Computed values

clean m-HfO₂(-111), surface O atom (bonded to W of the adsorbate; 2.7 Å above the adsorbate-free surface's top heavy atom) beside the adsorbed product of the step WF5* → WF4* + F* (earlier: WF6 dissociates at its bond to F), coverage 0.76 per nm² by r2SCAN on r2SCAN+rVV10 geometries (remark: the product may have lower forms) → Q_Bader of O (ground state) -0.78 e
hydroxylated MgO(111) (13.1 bridging OH/nm²), surface O atom (bonded to H and 3 Mg, and to Hf of the adsorbate; donating 2 H bonds to O; 0.4 Å above the adsorbate-free surface's top heavy atom) beside intact adsorbed Hf(NMe2)4, coverage 1.09 per nm² by r2SCAN on r2SCAN+rVV10 geometries → Q_Bader of O (ground state) -1.47 e, final-state Bader charge of O, including the core-hole charge -0.93 e
α-cristobalite SiO₂(101) with 4.9 Q³ silanols/nm², O atom (in C4H10AlO3; bonded to H and O; donating an H bond to O) of the adsorbed product of the step O-AlEt2* + O3 → O-AlEt(CH2CH2-OOOH)* (earlier: AlEt3 monomer binds at O-H and loses Et as C2H6), coverage 0.61 per nm² by r2SCAN on r2SCAN+rVV10 geometries (remark: the product may have lower forms) → Q_Bader of O (ground state) -0.65 e
A-La₂O₃, hafnium replacing lanthanum neighboring aluminum replacing lanthanum, charge -1 by DFT-r2SCAN → Bader charge of one O atom 1.3 Å from the defect center -1.51 e, Bader charge of one O atom 1.4 Å from the defect center -1.53 e, q_Bader(O) averaged over 2 atoms 2.7 Å from the defect center -1.37 e, q_Bader(O) averaged over 2 atoms 2.9 Å from the defect center -1.53 e, q_Bader(La) averaged over 2 atoms 3.3 Å from the defect center 2.00 e, q_Bader(La) averaged over 2 atoms 3.4 Å from the defect center 2.09 e
single O atom inserted into amorphous Hf₄₁Si₁₁N₄₈, in one cell, at the highest saddle of the easiest endless path, with nearby atoms Si 1.61, Hf 2.38, Hf 2.43, Hf 2.52 Å away by DFT-r2SCAN (remark: a learned potential made the glass) → Bader effective charge of O -1.57 e, estimated oxygen partial volume v_O 3.5 Å^3, largest displacement magnitude among host atoms (on Si) 0.49 angstrom
zircon-type HfSiO₄, oxygen monovacancy neighboring boron replacing silicon, charge +1 by DFT-r2SCAN → Bader charge of one O atom 5.1 Å from the defect center -1.44 e
bare β-Ga₂O₃ (010) surface, surface O atom (bonded to Ga, and to Ta of the adsorbate; 1.0 Å above the adsorbate-free surface's top heavy atom) beside reacted TaCl5 (split into Cl4Ta (on Ga and O) and Cl (on Ga)), coverage 0.73 per nm² by r2SCAN on r2SCAN+rVV10 geometries (remark: the surface is metastable, as it has a lower form; other products may be lower) → Q_Bader of O (ground state) -1.14 e, final-state Bader charge of O, including the core-hole charge -0.70 e
Ru(0001) with one hcp-bound O atom per four top-layer Ru atoms (2×2 periodicity), O atom (bonded to W, and to Ru of the surface) of intact adsorbed WOCl4, coverage 0.99 per nm² by r2SCAN on r2SCAN+rVV10 geometries (remark: at best metastable, as a reacted form is lower) → Q_Bader of O (ground state) -0.89 e, final-state Bader charge of O, including the core-hole charge -0.64 e, Bader electron gain ΔN of the adsorbate in response to core ionization (overestimates the transferred charge) 0.80
ZrO₂(-111) (monoclinic, hydroxylated, bridging OH at 4.5 nm⁻²), surface O atom (bonded to 2 Zr, and to Zr of the adsorbate; 0.3 Å below the adsorbate-free surface's top heavy atom) beside the adsorbed product of the step O-H* + (O)2Zr(NMe2)2* → (O)3Zr(NMe2)* + HNMe2 (earlier: Zr(NMe2)4 binds at O-H and loses NMe2 as HNMe2, then the grafted group loses NMe2 as HNMe2 to another O-H), coverage 0.75 per nm² by r2SCAN on r2SCAN+rVV10 geometries (remark: the product may have lower forms) → Q_Bader of O (ground state) -1.33 e, final-state Bader charge of O, including the core-hole charge -0.81 e
amorphous Al2O3 with 7.2 OH per nm², surface O atom (bonded to H and Al, and to Mo of the adsorbate; 0.5 Å below the adsorbate-free surface's top heavy atom) beside intact adsorbed MoCl5, coverage 0.90 per nm² by r2SCAN on r2SCAN+rVV10 geometries (remark: one small patch, and a learned potential made the glass; the surface is metastable, as it has a lower form) → Q_Bader of O (ground state) -1.35 e, final-state Bader charge of O, including the core-hole charge -1.04 e
amorphous InGaZnO4 with 6.9 OH per nm², O atom (in BClHO; bonded to H and B; donating an H bond to O) of the adsorbed product of the step O-BCl2* + H2O → O-BCl(OH)* + HCl (earlier: BCl3 binds at O-H and loses Cl as HCl), coverage 0.86 per nm² by r2SCAN on r2SCAN+rVV10 geometries (remark: one small patch, and a learned potential made the glass; the surface is metastable, as it has a lower form; the product may have lower forms) → Q_Bader of O (ground state) -1.49 e, final-state Bader charge of O, including the core-hole charge -1.08 e, Bader electron gain ΔN of the adsorbate in response to core ionization (overestimates the transferred charge) 0.20
clean Pd(111), O atom (in C5MoO5; bonded to C; O-C 1.14 Å) of reacted Mo(CO)6 (split into C5MoO5 (on Pd) and CO (on Pd)), coverage 0.95 per nm² by r2SCAN on r2SCAN+rVV10 geometries (remark: other products may be lower) → Q_Bader of O (ground state) -1.10 e
ZrHfO₄ (space group No. 7), tantalum replacing hafnium neighboring aluminum replacing hafnium, polar orthorhombic phase, Hf and Zr in alternate (001) planes, charge 0 by DFT-r2SCAN → Bader charge of one O atom 2.9 Å from the defect center -1.30 e, Bader charge of one O atom 3.0 Å from the defect center -1.31 e, Bader charge of one O atom 3.2 Å from the defect center -1.41 e, Bader charge of one O atom 3.3 Å from the defect center -1.31 e, Bader charge of one O atom 3.5 Å from the defect center -1.31 e, Bader charge of one O atom 3.7 Å from the defect center (lower value of the 2 types at that distance) -1.39 e
OH/Si(111) (1 ML, atop), O atom (in Cl2MoO2; bonded to Mo; accepting an H bond from O) of reacted MoO2Cl2 (split into Cl2MoO (on O) and O (on Si)), coverage 0.87 per nm² by r2SCAN on r2SCAN+rVV10 geometries (remark: an idealized termination; other products may be lower) → Q_Bader of O (ground state) -0.85 e
cubic Y₂O₃ (space group No. 206), germanium replacing yttrium neighboring aluminum replacing yttrium, charge +1, on the Y site with 6 O at 2.28 Å and the Y site with 6 O at 2.25 to 2.33 Å by DFT-r2SCAN → Bader charge of one O atom 3.8 Å from the defect center -1.41 e, Bader charge of one Y atom 4.3 Å from the defect center 2.22 e, q_Bader(Y) averaged over 2 atoms 4.6 Å from the defect center 2.20 e, q_Bader(Y) averaged over 2 atoms 5.2 Å from the defect center 2.20 e
alpha-SnO (space group P4/nmm), Y on Sn's site next to a vacancy of Sn, charge -1 by DFT-r2SCAN → Bader charge of one O atom 0.7 Å from the defect center -1.35 e, Bader charge of one Sn atom 2.2 Å from the defect center 1.35 e, Bader charge of one Sn atom 2.6 Å from the defect center 1.30 e, Bader charge of one O atom 2.7 Å from the defect center -1.29 e, Bader charge of one O atom 3.2 Å from the defect center -1.31 e, Bader charge of one O atom 3.3 Å from the defect center -1.32 e
cubic Sc₂O₃ (space group No. 206), hydrogen interstitial defect neighboring magnesium replacing scandium, charge 0, on the Sc site with 6 O at 2.08 to 2.16 Å, atom: O with 3 Sc at 2.05 to 2.13 Å and 1 Mg at 2.09 Å, 2.1 Å from the defect by DFT-r2SCAN → QTAIM atomic charge of O in the ground state -1.41 e, O Bader charge variation ΔQ with respect to the perfect lattice -0.03 e
Si₀.₅Ge₀.₅(100)-p(2×2) (clean, asymmetric-dimer model), O atom (bonded to Mo, and to Si of the surface) of intact adsorbed MoO2Cl2, coverage 0.82 per nm² by r2SCAN on r2SCAN+rVV10 geometries (remark: one random arrangement of the alloy; at best metastable, as a reacted form is lower) → Q_Bader of O (ground state) -1.24 e
0.25 ML O(fcc)/Ir(111)-(2×2), surface O atom (bonded to H and Ir, and to Si of the adsorbate; 1.1 Å above the adsorbate-free surface's top heavy atom) beside reacted SiH2(NMe2)2 (split into C4H12N2Si (on Ir and O), H (on O) and H (on Ir)), coverage 0.98 per nm² by r2SCAN on r2SCAN+rVV10 geometries (remark: other products may be lower) → Q_Bader of O (ground state) -1.39 e, final-state Bader charge of O, including the core-hole charge -0.97 e
Ge(100)-(2×1) with one OH and one H coadsorbed on each dimer in a non-alternating arrangement along the row, O atom (in C5H2F6O2; bonded to C, and to Ge of the surface; accepting an H bond from O) of reacted hexafluoroacetylacetone (enol) (turned into C5H3F6O3 (with OH from the slab, on Ge)), coverage 0.78 per nm² by r2SCAN on r2SCAN+rVV10 geometries (remark: other products may be lower) → Q_Bader of O (ground state) -1.19 e, final-state Bader charge of O, including the core-hole charge -0.73 e, Bader electron gain ΔN of the adsorbate in response to core ionization (overestimates the transferred charge) 0.34
bixbyite In2O3 (space group Ia-3), Ga on In's site next to Hf on In's site, charge +1, on the In site with 6 O at 2.18 Å and the In site with 6 O at 2.13 to 2.23 Å by DFT-r2SCAN → Bader charge of one O atom 0.8 Å from the defect center -1.32 e, q_Bader(O) averaged over 3 atoms 2.5 Å from the defect center -1.31 e, Bader charge of one O atom 2.6 Å from the defect center -1.29 e, Bader charge of one In atom 2.7 Å from the defect center 1.94 e, Bader charge of one O atom 2.9 Å from the defect center -1.29 e, Bader charge of one O atom 3.0 Å from the defect center -1.33 e
bare W(110), O atom (in C8H10O2Ru; bonded to C, and to W of the surface) of the adsorbed product of the step Ru(dmbd)(CO)3 → Ru(dmbd)(CO)2* + CO* (dmbd = 2,3-dimethylbutadiene), coverage 0.88 per nm² by r2SCAN on r2SCAN+rVV10 geometries (remark: the product may have lower forms) → Q_Bader of O (ground state) -1.13 e, final-state Bader charge of O, including the core-hole charge -0.75 e, Bader electron gain ΔN of the adsorbate in response to core ionization (overestimates the transferred charge) 0.84
pristine TiN(100), O atom (in C4H10AlO; bonded to C and Al, and to Ti of the surface) of the adsorbed product of the step AlMe2(OiPr) → AlMe(OiPr)* + Me*, coverage 0.86 per nm² by r2SCAN on r2SCAN+rVV10 geometries (remark: the program warned about the relaxation's electronic state; the product may have lower forms) → Q_Bader of O (ground state) -1.39 e
Ta₅N₆ (space group No. 193), oxygen interstitial defect, most stable site, O next to 3 Ta and 4 N by DFT-r2SCAN (remark: the real crystal is probably full of vacancies, unlike this ideal one) → net Bader charge of oxygen -1.06 e, volume of the O atom's Bader basin 9.1 Å^3
bare AlN(10-10), O atom (bonded to C, and to Al of the surface; O-C 1.19 Å, O-surface Al 1.97 Å) of intact adsorbed CoCp(CO)2, coverage 1.08 per nm² by r2SCAN on r2SCAN+rVV10 geometries → Q_Bader of O (ground state) -1.31 e, final-state Bader charge of O, including the core-hole charge -0.80 e, Bader electron gain ΔN of the adsorbate in response to core ionization (overestimates the transferred charge) 0.24
Ta2C (space group P-3m1), O trapped at a vacancy of C, O next to 6 Ta by DFT-r2SCAN → net Bader charge of oxygen -1.41 e, volume of the O atom's Bader basin 9.4 Å^3
α-CaF₂, oxygen replacing fluorine neighboring lanthanum replacing calcium, charge 0, atom: O with 1 La at 2.17 Å, 3 Ca at 2.31 Å and 3 F at 2.81 to 2.82 Å, part of the defect by DFT-r2SCAN → QTAIM atomic charge of O in the ground state -1.39 e
bare Cu(111), O atom (bonded to C and Ti; one of 2 alike) of intact adsorbed Ti(OMe)4, coverage 1.14 per nm² by r2SCAN on r2SCAN+rVV10 geometries (remark: the hole is probably overscreened in this small cell; a charge-transfer final state, so the main line may lie higher) → final-state Bader charge of O, including the core-hole charge -0.69 e, Bader electron gain ΔN of the adsorbate in response to core ionization (overestimates the transferred charge) 0.68
monoclinic HfO₂(010) sandwiched between TiN(001) electrodes, O atom (bonded to 3 Hf at 2.02 to 2.13 Å; 2.7 Å from the defect's centre; 4.5 Å into the monoclinic HfO2(010) from the electrode's outer plane) at interstitial C (2.1 Å into the monoclinic HfO2(010) from the electrode's outer plane) in a stack by DFT-r2SCAN (remark: one small model of the interface; the stack has a lower, rebuilt form; includes a wider rearrangement of the stack; atoms move off their sites) → topological (Bader) charge of O in the ground state -1.31 e, electron accumulation on the atom upon its core ionization, counted over bands within approx. 1 eV of the Fermi level 0.00
amorphous SiO₂ sandwiched between Mo(110) electrodes with 1.8 additional O atoms/nm², O atom (bonded to 2 Si at 1.65 Å with an angle of 123°; 2.9 Å from the defect's centre; 3.3 Å into the amorphous SiO2 from the electrode's outer plane) at C on O's site (1.4 Å outside the electrode's outer plane) in a stack by DFT-r2SCAN (remark: one small model of the interface; the stack has a lower, rebuilt form) → topological (Bader) charge of O in the ground state -1.68 e, electron accumulation on the atom upon its core ionization, counted over bands within approx. 1 eV of the Fermi level -0.01
hydroxylated anatase TiO2(001), with 4.7 terminal OH per nm², O atom (in HO2; bonded to H and O, and to Ti of the surface; donating an H bond to O) of the adsorbed product of the step OH* + H2O2 → OOH* + H2O, coverage 0.78 per nm² by r2SCAN on r2SCAN+rVV10 geometries (remark: the real surface's full reconstruction is left out; the product may have lower forms) → Q_Bader of O (ground state) -0.69 e
rhombohedral AlLaO₃, tin replacing aluminum, charge -1 by DFT-r2SCAN → q_Bader(O) averaged over 2 atoms 2.1 Å from the defect center -1.46 e, q_Bader(O) averaged over 4 atoms 2.2 Å from the defect center -1.46 e, q_Bader(La) averaged over 2 atoms 3.1 Å from the defect center 2.01 e, q_Bader(La) averaged over 4 atoms 3.4 Å from the defect center 2.13 e, q_Bader(La) averaged over 2 atoms 3.5 Å from the defect center 2.15 e, q_Bader(Al) averaged over 2 atoms 3.7 Å from the defect center 2.51 e